First-principles data

Crystal & Case & Functional & Remark & Result \\
\hline
adsorbed AlCl2I → adsorbed AlCl2 + adsorbed I on θ-CuAl2(101) with Al/Cu termination & - & RPBE//rev-vdW-DF2 & this method puts whole depositions too far uphill & reaction energy (each species adsorbed separately) -0.16 eV \\
metal-insulator-metal stack (amorphous HfO2, TaN(001) electrodes, O excess of 4.8 atoms/nm²) & Ta atom (bonded to 5 N at 2.21 to 2.26 Å and 1 Ta at 2.87 Å; 3.0 Å from the defect's centre; 2.1 Å into the electrode from the electrode's outer plane) at O on N's site (0.9 Å outside the electrode's outer plane) in a stack & r2SCAN ΔSCF & atoms' shifts narrowly missed their lab check; one small model of the interface; the stack has a lower, rebuilt form & difference of the Ta 4f binding energy from that of gaseous TaF5 (the solid's counted from the Fermi level, and the gas's from the vacuum level) -12.14 eV; core-level Ta 4f binding-energy shift (relative to the mean line inside the electrode without the defect) -0.28 eV \\